DFT results

With r2SCAN, we obtain for the platinum interstitial in InN a distance from the Pt atom to its nearest neighbour, N (charge +2) of 1.87 Å and a distance from the Pt atom to its nearest neighbour, N (charge +1) of 1.95 Å.
Calculations on interstitial Pt in Ta3N5 (Cmcm) with r2SCAN yield a distance from the Pt atom to its nearest neighbour, N (charge +4) of 2.10 Å, a distance from the Pt atom to its nearest neighbour, N (charge +2) of 2.12 Å and a distance from the Pt atom to its nearest neighbour, N (charge 0) of 2.10 Å.